Mg-for-Ni substitution at the Σ5 (310)[001] STGB of fluorite NiSi2, one solute atom per 0.92 nm²
functional: PBEsol
remark: not checked against measurements; may depend strongly on the coverage; the fracture surfaces are metastable; the cut leaves faces that lie above the crystal's plain ones
change in ideal work of separation per segregant atom, Rice-Wang thermodynamic model, segregant at its most favourable site on either fracture surface (negative if embrittling): -1.71 eV

Ni at the Σ3 (110) twist grain boundary in bcc Mo, one solute atom per 0.84 nm²
functional: PBEsol
remark: only its sign in r2SCAN was checked against measurements
change in ideal work of separation per segregant atom, Rice-Wang thermodynamic model, segregant at its most favourable site on either fracture surface (negative if embrittling): -0.37 eV

Al at the coincidence interface of Ir(111) with TiN(001), one solute atom per 1.02 nm², matched at 16:11 surface cells, rotated by 4.3°, TiN strained by 3.6% and 0.3%
functional: r2SCAN
remark: this method missed its lab check; an idealized interface, with no sites tried inside the TiN
solute-induced change in the work of separation per solute atom in the Rice-Wang model, solute on the TiN side after fracture (negative = embrittling): 2.77 eV
change in Griffith work of interfacial separation due to the solute, per unit area, solute on the TiN free surface after cleavage: 0.43 J/m^2

Ga at the Σ13 (320)[001] symmetric tilt grain boundary in fcc Cu, one solute atom per 0.69 nm²
functional: PBEsol
remark: only its sign in r2SCAN was checked against measurements
ΔW_sep per solute atom (Rice-Wang), as-cleaved solute site, negative for embrittlement: -0.25 eV

Ga at the coincidence interface of Mo(110) with TiN(001), one solute atom per 0.84 nm², matched at 12:10 surface cells, rotated by 26.2°, TiN strained by -1.9% and -4.1%
functional: r2SCAN
remark: this method missed its lab check; an idealized interface, with no sites tried inside the TiN; the fracture surfaces are metastable
Rice-Wang change in work of separation per solute atom, solute on the Mo fracture surface (negative if embrittling): -1.87 eV
Δ(2γ_int), solute on the Mo fracture surface: -0.36 J/m^2

sulfur segregated at the Cu(111)∥W(110) coincidence interface, one solute atom per 1.11 nm², matched at 10:8 surface cells, rotated by 5.3°, W strained by -0.3% and -2.3%
functional: r2SCAN
remark: this method missed its lab check; an idealized interface, with no sites tried inside the W; the conductor would break within itself first
Rice-Wang change in work of separation per solute atom, solute on the W fracture surface (negative if embrittling): -3.37 eV
Δ(2γ_int), solute on the W fracture surface: -0.49 J/m^2

Pd segregant at the Al-terminated Rh(111)/α-Al2O3(0001) coincidence interface, one solute atom per 0.75 nm², matched at 3:1 surface cells, rotated by 30°, Al2O3 strained by -2.2% and -2.2%
functional: RPBE
remark: the same calculation in r2SCAN missed its lab check; an idealized interface, with no sites tried inside the Al2O3; the cell's two interfaces act on each other across the thin layer
Rice-Wang change in work of separation per solute atom, solute on the Rh fracture surface (negative if embrittling): -0.23 eV

substitutional Si on the Ru site at the RuAl(110)/Ti(0001) coincidence interface, one solute atom per 1.26 nm², matched at 10:18 surface cells, rotated by 5.3°, Ti strained by -2.2% and -4.2%
functional: PBEsol
remark: the same calculation in r2SCAN missed its lab check; an idealized interface, with no sites tried inside the Ti; the conductor would break within itself first
solute-induced change in the work of separation per solute atom in the Rice-Wang model, solute on the RuAl side after fracture (negative = embrittling): -1.41 eV

O interstitial at the metastable configuration of the coincidence-lattice interface between Al-terminated θ-CuAl2(001) and N-terminated WC-type TaN(0001), one solute atom per 1.08 nm², matched at 3:15 surface cells, rotated by 15°, TaN strained by 0.1% and -3.7%
functional: PBEsol
remark: the same calculation in r2SCAN missed its lab check; an idealized interface, with no sites tried inside the TaN; the clean interface may be only metastable; a lower structure may exist; the fracture surfaces are metastable; the conductor would break within itself first
solute-induced change in the work of separation per solute atom in the Rice-Wang model, solute on the CuAl2 side after fracture (negative = embrittling): 0.17 eV

Al3Sc(111) / TaN(0001) (WC type, N-terminated) coincidence interface containing interstitial C, one solute atom per 0.87 nm², matched at 1:4 surface cells, rotated by 0°, TaN strained by -1.6% and -1.6%
functional: PBEsol
remark: the same calculation in r2SCAN missed its lab check; an idealized interface, with no sites tried inside the TaN; the conductor would break within itself first; the fracture surfaces are metastable
solute-induced change in the work of separation per solute atom in the Rice-Wang model, solute on the TaN side after fracture (negative = embrittling): -0.27 eV

Mn at the coincidence boundary between Ru (0001) and hexagonal wurtzite AlN (000-1) terminated by N, one solute atom per 0.76 nm², matched at 4:3 surface cells, rotated by 30°, AlN strained by 0.5% and 0.5%
functional: PBEsol
remark: the same calculation in r2SCAN missed its lab check; an idealized interface, with no sites tried inside the AlN
Rice-Wang change in work of separation per solute atom, solute on the Ru fracture surface (negative if embrittling): 0.20 eV

W segregant at the N-terminated Ir(111)/WC-type TaN(0001) coincidence interface, one solute atom per 1.02 nm², matched at 16:13 surface cells, rotated by 13.9°, TaN strained by 2.7% and 2.7%
functional: r2SCAN
remark: this method missed its lab check; an idealized interface, with no sites tried inside the TaN; the fracture surfaces are metastable
Rice-Wang change in work of separation per solute atom, solute on the Ir fracture surface (negative if embrittling): -0.03 eV
Δ(2γ_int), solute on the Ir fracture surface: 0.00 J/m^2

Zr at the Σ7 (321)[-111] symmetric tilt grain boundary in fcc Rh, one solute atom per 0.81 nm²
functional: RPBE
remark: only its sign in r2SCAN was checked against measurements
ΔW_sep per solute atom (Rice-Wang), as-cleaved solute site, negative for embrittlement: 0.04 eV

Ni at the coincidence interface of Cu(001) with TiN(001), one solute atom per 0.83 nm², matched at 13:9 surface cells, rotated by 33.7°, TiN strained by 1.5% and 1.5%
functional: RPBE
remark: the same calculation in r2SCAN missed its lab check; an idealized interface, with no sites tried inside the TiN
Rice-Wang change in work of separation per solute atom, solute on the Cu fracture surface (negative if embrittling): 0.58 eV

Zr replacing Cu at the (211) twin in θ CuAl2, one solute atom per 0.74 nm²
functional: r2SCAN
remark: not checked against measurements; a lower, rearranged form isn't counted; may depend strongly on the coverage
ΔW_sep per solute atom (Rice-Wang), as-cleaved solute site, negative for embrittlement: 0.21 eV
change in the Griffith work of interfacial separation due to the solute (solute left at the site where cleavage finds it): 0.05 J/m^2
surface segregation energy from a substitutional site in bulk CuAl2, solute left at its as-cleaved site (negative if bound): -1.02 eV

bcc W Σ5 (310)[001] symmetrical tilt grain boundary with Ru impurity, one solute atom per 0.79 nm²
functional: RPBE
remark: only its sign in r2SCAN was checked against measurements
ΔW_sep per solute atom (Rice-Wang), as-cleaved solute site, negative for embrittlement: -0.51 eV